Calculated properties

[r2SCAN meta-GGA] SiC (space group F-43m, No. 216), compressed along the [110] axis, cell otherwise free to relax (remark: past the first instability in r2SCAN): true compressive stress (at 24% compressive strain) = 121.8 GPa
[HSE06 hybrid DFT] corundum (Al2O3), Hf-Ge pair (Hf(Al)–Ge(Al)), charge +1, spin 1/2, about C3 symmetry, nucleus: Al with 6 O at 1.81 to 2.03 Å, 3.77 Å from the atom with the most spin, mean of 3 alike (remark: this charge is never the stable one): quadrupole coupling eQVzz/h of ²⁷Al = 3.67 MHz, field-gradient asymmetry η = 0.87, net spin on the atom (in its Voronoi cell) = 0.003 electrons, net s spin on the atom (in its PAW sphere) = 0.001 electrons, net p spin on the atom (in its PAW sphere) = 0.001 electrons, net d spin on the atom (in its PAW sphere) = 0.001 electrons
[DFT (PBEsol)] bare Si(100), with buckled dimers (p(2×2)), band of the antisymmetric N-C stretch of CH3 bonded to N (mixed with the bend of CH bonded to two C and Hf; rock of CH3 bonded to N; the 3rd highest in wavenumber of 3 such; one mode per cell) at the reacting site after the step HfCp(NMe2)3 → Hf(C5H5)(NMe2)2* + NMe2*, 1.2 nm² cell (remark: the product may have lower forms): harmonic wavenumber = 1010 cm-1
[ωB97X-D3(BJ)] transition state of the gas-phase protolysis Ru(dmpd)2 + N2H4 → Ru(NH2NH)(dmpd) + Hdmpd, singlet path; Hdmpd: 2,4-dimethyl-1,3-pentadiene, dmpd: 2,4-dimethylpentadienyl: H-C distance (forming bond) = 1.27 Å, H-C Mayer bond order (forming bond) = 0.67
[r2SCAN meta-GGA] La2O3 (space group P-3m1), A-type structure, in tension along [2-1-10], other stresses relaxed (remark: past the first instability in r2SCAN): true tensile stress (at 22.5% tensile strain) = 15.2 GPa, true tensile stress (at 25% tensile strain) = 15.9 GPa, true tensile stress (at 27.5% tensile strain) = 15.5 GPa
[r2SCAN meta-GGA] interstitially incorporated Zn in amorphous Ta3N5, defect charge +2, energetically preferred site of each cell, arithmetic mean over cells (remark: this method missed its lab check; a learned potential made the glass): distance from Zn to its nearest atom = 2.00 Å
[HSE06 on r2SCAN geometries] a-In-Zn-O (cation ratio In:Zn = 2:1), H atom (neighbours In at 1.86 Å (which has 5 O), Zn at 2.14 Å (4 O); nearest O at 2.62 and 2.85 Å) at an O vacancy holding one H (charge +1; as H on metal; the missing O was bonded to 2 In and 2 Zn; nearest metals Zn at 2.2 Å, Zn at 2.3 Å, In at 2.3 Å, In at 2.6 Å and In at 3.0 Å) (remark: such values missed their lab check, which had only other elements; a learned potential made the glass): quadrupole coupling C_Q of ²H = 0.041 MHz, field-gradient asymmetry η = 0.07
[r2SCAN meta-GGA] ZnTe:As (F-43m, N_As = 2.8×10²⁰ cm⁻³, 1.56% of Te sites), non-SOC calculation, ordered array of charge-neutral dopants, undoped r2SCAN+rVV10 cell parameters (remark: not checked against measurements): energy of the conduction valley at L relative to the band edge (undoped host) = 0.355 eV, change on doping in the energy of the conduction valley at L relative to the band edge = 0.009 eV
[r2SCAN meta-GGA] amorphous In-Ga-Zn-O (In:Ga:Zn = 2:1:3), O atom (bonded to 1 In, 1 Ga and 2 Zn; 3.08 Å from the defect) at an O vacancy holding one H (charge -1; as H on metal; the missing O was bonded to 2 In and 1 Ga; nearest metals Ga at 2.0 Å, In at 2.4 Å, In at 2.4 Å, Zn at 3.1 Å and Ga at 3.1 Å) (remark: such values missed their lab check; a learned potential made the glass; it may ionize in a larger cell; metals trap two of the electrons, and in HSE06 such forms are almost never as stable as charge +1; includes a lasting rearrangement of the glass): quadrupole coupling C_Q of ¹⁷O = 1.72 MHz, field-gradient asymmetry η = 0.58
[HSE06 hybrid DFT] an N vacancy near the interface of SiO2 on GaN(1-100), 1.7 Å into the GaN from interface 1, at a site bonded to 4 Ga (remark: one site in one model): net spin moment (charge state -3) = 0.00 μB, shortest distance across the vacancy, Ga-Ga (charge state -3) = 2.47 Å
[optB88-vdW//rev-vdW-DF2] dissociation of adsorbed N2O into adsorbed N2 and O on Ru(0001) with 1.3 preadsorbed ethylbenzene molecules per nm², 1.59 nm² cell, PhEt: ethylbenzene (remark: the same calculation in rev-vdW-DF2 missed its lab check on clean surfaces' barriers; the clean surface's value is doubtful; the clean surface's cell may differ in width): energy of the transition state less that on the clean surface, both relative to the gas = -0.16 eV
[r2SCAN meta-GGA] Ni2Si (space group Pnma, No. 62), vacancy-assisted Zn migration, at a Ni lattice site with a paired Ni vacancy, cell axes ordered b < a < c: Bader charge of Zn (in the lowest state) = 0.36 e, magnetic moment of Zn (in the lowest state) = 0 μB, relaxation volume (in the lowest state) = -1.2 Å³, shortest Zn-Si distance (in the lowest state) = 2.47 Å, shortest Zn-Ni distance (in the lowest state) = 2.47 Å
[r2SCAN with semicore states] amorphous In-Ga-Zn-O (In:Ga:Zn = 10:1:1), O atom (bonded to 3 In at 2.02 to 2.11 Å), melt-quench model no. 6, without defects (remark: such values missed their lab check; a learned potential made the glass): quadrupole coupling C_Q of ¹⁷O = 3.94 MHz
[r2SCAN meta-GGA] AlN (space group P6_3mc, No. 186), Sn on Al's site at the threading mixed (a+c) dislocation, b = (1/3)⟨11-23⟩, u = [0001], gliding on (1-100), lowest-energy core of those found, linear defect density 1/(10.0 Å) (remark: not checked against measurements): transition level above the bulk valence band (+1/0, at the core) = 2.06 eV, transition level above the bulk valence band (0/-1, at the core) = 2.21 eV, transition level above the bulk valence band (+1/-1, in the bulk) = 3.92 eV
[r2SCAN ΔSCF on r2SCAN+rVV10 geometries] pristine am-InGaZnO4 surface, N atom (bonded to 2 C and Zr) of intact adsorbed ZrCp(NMe2)3, adsorbed at an areal density of 0.86/nm² (remark: not checked against measurements; one small patch, and a learned potential made the glass; at best metastable, as a reacted form is lower): core-level N 1s binding-energy shift (relative to N bonded to 2 C and Zr in gaseous ZrCp(NMe2)3, a mean over 3 such atoms) = 0.52 eV, initial-state part of the N 1s shift (relative to N bonded to 2 C and Zr in gaseous ZrCp(NMe2)3, a mean over 3 such atoms) = 1.57 eV, final-state (screening) part of the N 1s shift (relative to N bonded to 2 C and Zr in gaseous ZrCp(NMe2)3, a mean over 3 such atoms) = -1.05 eV
[DFT (PBEsol)] a single W adatom on Ti(0001) under 1.5% of biaxial tension (remark: functionals disagree on its spin): distance to the nearest Ti atom (at its lowest site) = 2.37 Å, height above the clean surface's outermost atom (at its lowest site) = 1.54 Å, magnitude of its Hirshfeld spin moment (at its lowest site) = 0.01 μB
[DFT (PBEsol)] layered hexagonal (held flat) ZnO with Co on 8.33% of the cation sites, stress-free, one quasi-random Zn44Co4O48 cell (remark: not checked against measurements; a structure has almost no gap, so the k-mesh may be too coarse): energy relative to the wurtzite phase = 121.4 meV per formula unit
[ωB97X-D3(BJ)] gas-phase ligand exchange between PtHF5 and AlH3 to form PtH2F4 and AlH2F (remark: a species has a lower, rearranged form): reaction entropy at 298 K and 1 bar = 13.9 J/(mol K), zero-point contribution to the reaction enthalpy = 9.4 kJ/mol
[PBE0-D3(BJ)/SMD//B3LYP-D4] Si–O bond cleavage in Si(OH)2F-OSiH3 (SiO2 cluster model) by two HF molecules in aqueous solution, associative (A) path, second alternative to the lowest found, 3 added explicit waters, 1 M preassembled etchant (remark: this method missed its lab check): Gibbs energy barrier at 25 °C (largest rise from the reactants or any minimum reached first) = 53.7 kJ/mol
[HSE06 hybrid DFT] α-quartz SiO2 (space group P3221), Sn on Si's site next to interstitial Cu, charge +2, spin 1/2, about C1 symmetry, nucleus: O with 2 Si at 1.65 to 1.67 Å and 1 Cu at 2.22 Å, 2.22 Å from the atom with the most spin: isotropic ¹⁷O hyperfine coupling a = -20.9 MHz, axial ¹⁷O hyperfine coupling b (A∥ = a + 2b) = -6.59 MHz, net spin on the atom (in its Voronoi cell) = 0.032 electrons, net s spin on the atom (in its PAW sphere) = 0.003 electrons, net p spin on the atom (in its PAW sphere) = 0.029 electrons
[r2SCAN on r2SCAN+rVV10 geometries] bare Rh(111), surface Rh atom (bonded to 9 Rh, and to 2 C of the adsorbate; 0.2 Å above the adsorbate-free surface's top heavy atom) beside intact adsorbed CpH, coverage 1.01 per nm²: Bader charge of Rh (ground state) = 0.06 e, Bader charge of Rh (with the core hole, counting its charge) = -0.06 e
[r2SCAN meta-GGA] a-In-Ga-O (cation ratio In:Ga = 3:1), O atom (bonded to 3 In and 1 Ga; 3.62 Å from the defect) at interstitial H (charge -1; as a hydroxyl; nearest metals In at 2.5 Å, In at 2.5 Å, In at 2.6 Å, In at 2.8 Å and In at 3.2 Å) (remark: not checked against measurements; a learned potential made the glass; metals trap two of the electrons, and in HSE06 such forms are almost never as stable as charge +1; includes a lasting rearrangement of the glass; without the cell's charged background, about 0.2 eV higher per unit of positive charge; with the core hole its sign may differ): initial-state O 1s binding-energy shift (relative to its element's mean in the defect-free film) = 0.07 eV, initial-state O 1s binding-energy shift (relative to the same atom without the defect) = 0.07 eV
[RPBE//rev-vdW-DF2] reaction Ir(EtCp)(chd)* → Ir(cyclo[C(CHCH3)CHCHCHCH])(chd)* + H* on Ir(111) precovered with 5.6 NH per nm², 1.61 nm² cell, chd: 1,3-cyclohexadiene (remark: the layer rearranges into a lower form than its reference; the barrier may be too high, as the path starts above the reactants' lowest state; counts from the reactant's rearranged layer; the top may be too high, as its layer is in a higher form than the reactant's; the search may have missed a lower arrangement of the layer; the reactant is unbound in this method, so this means little): activation barrier from the adsorbed reactant = 1.65 eV
[DD-PBE0 on HSE06 geometries] monoclinic HfO2, Ti-Si pair (Ti(Hf)–Si(Hf)), charge +1, spin 1/2, about C1 symmetry, nucleus: O with 3 Hf at 2.07 to 2.18 Å and 1 O at 2.16 Å, 2.16 Å from the atom with the most spin (remark: a lower, rearranged state exists): isotropic ¹⁷O hyperfine coupling a = -71.9 MHz, axial ¹⁷O hyperfine coupling b (A∥ = a + 2b) = -76.9 MHz, quadrupole coupling eQVzz/h of ¹⁷O = -6.72 MHz, net spin on the atom (in its Voronoi cell) = 0.471 electrons